TiNi2Al (Fm-3m, #225)
functional: optB88-vdW
volume per atom: 12.7 Å^3/atom

InGaNAs (Pmm2, #25)
functional: PBEsol
volume per atom: 18.6 Å^3/atom